crystal & case & theory & remark & log10 of the zero-point-corrected forward rate per second (at 125 °C) & log10 of the zero-point-corrected forward rate per second (at 400 °C) \\
\hline
dangling bond on Si bonded to two C and one O, near the interface between SiO2 and the underlying 3C-SiC(001) & 0.7 Å into the 3C-SiC from interface 1, total charge 0, reaction: Si• + H2 → Si-H + H & HSE06 + transition-state theory with a kT/h prefactor & one path at one site in one model; this method missed its lab check & 5.5 & 8.7 \\